| Crystal | Symmetry | Functional | Volume per atom [Å³ per atom] |
|---|---|---|---|
| NdFeSnGe | Immm | DFT-PBE | 21.3 |